DFT results

HSE06@PBE predicts that AlGaN2 (11-20) [R3m] (slab thickness = 9.4 Å) has a valence band maximum below the vacuum level of 6.58 eV.
DFT (LDA) predicts that a neutral Sb_{Ge} center (site 1 of 2) in GaGe2SbTe5 [P3m1] (36-atom host supercell) has a DOS within ~0.4 eV of E_F of 0.356 states/eV per atom.
DFT-PBEsol gives a Cd_{Ga} center in GaIn2P3 [I-4m2] (-1% biaxial strain in the (001) plane (indexed on the ordered cell), 1 in 5) a substitutional energy of 1.26 eV.
SCAN gives an Au_{Ni} center (site 2 of 5) in Ni8CoFe3 [Pmmm] (with 12.5% gold) a DOS within ~0.4 eV of E_F of 0.586 states/eV per atom, a near-E_F spin polarization of -54.84 %, a total spin moment per cell of 16.73 μB and a maximum atom-resolved spin moment of 3.225 μB.
HSE06@PBE predicts that WSeTe [P63mc] has a theoretical energy gap of 1.17 eV.
optB88-vdW gives Cl substituting for F in CaF2 [Fm-3m] (1 in 16) (remark: doubtful: it includes the strain energy of another functional's geometry) a substitutional energy of 3.61 eV.
DFT-r2SCAN predicts that a neutral O_{i} center in ReO3-type tungsten trioxide (32-atom host supercell) has a largest displacement magnitude among host-lattice atoms of 0.006 angstrom.
DFT (LDA) gives Ga5N2P2As [Cm] a DOS within ~0.4 eV of E_F of 0.069 states/eV per atom.
PBE+D3(BJ) gives MoSnS4 [Cm] an a of 11.40 angstrom, a b of 3.355 angstrom, a c-axis length of 6.252 angstrom, a density ρ of 4.843 g/cm3, a mean nearest-neighbour distance of 2.439 angstrom and a β (conventional cell) of 100.6 deg.
PET-OMat-S (machine-learned potential) gives Mg3ZnSe4 [Pm-3m] an incompressibility of 58 GPa.
DFT-HSE06 predicts that the (11-20) surface of Al2AsSb [P3m1] (8.4 Å film) has a theoretical energy gap of 2.00 eV.
PBE+D3(BJ) gives a neutral Br_{i} center in ScAgBr4 [R-3m] (24-atom host supercell) a largest displacement magnitude among host-lattice atoms of 0.470 angstrom.